Computed values

- Ag₃HfF₇ (0 1 0) in Cm, terminated by AgF over F: r²SCAN surface formation energy 0.36 J m-2
- BaCuTe₂O₇ (0 1 0) in Ama2, terminated by half a plane of O over O: r²SCAN surface formation energy 0.65 J m-2
- C40 TiSi2 in P6222, (10-10) surface, ending in half a plane of Ti over 2 Si: r²SCAN surface formation energy 1.92 J m-2
- VSe4 in C2/c, (010) surface, ending in Se over 2 Se: r2SCAN+rVV10 surface formation energy 0.18 J m-2
- ZnSO4 in Pnma, (011) surface, ending in half a plane of ZnO2 over O: r²SCAN surface formation energy 0.45 J m-2
- SrBi2B4O10 in P-1, (001) surface, ending in O over O and BiO: r²SCAN surface formation energy 0.67 J m-2
- BaCa₆O(PO₄)₄ (112̄6) in R3̄m, terminated by half a plane of O over Ca, O, half a plane of O and O: r²SCAN surface formation energy 0.89 J m-2
- L11 PtAg (011̄2), terminated by PtAg over PtAg: r²SCAN surface formation energy 1.30 J m-2